Crystal, Method, Remark, Standard deviation σ of the site-resolved reaction energies for filling oxygen vacancies of charge 0 from ½N2 to give defects of charge -1 with the Fermi level at the bottom of the conduction band [eV]
"N-doped amorphous In-Ga-O (one N_O, In:Ga = 3:1)", HISS, "a learned potential made the glass; not checked against measurements, and a related check on crystals missed; the sites that gave a value needn't be typical", 0.50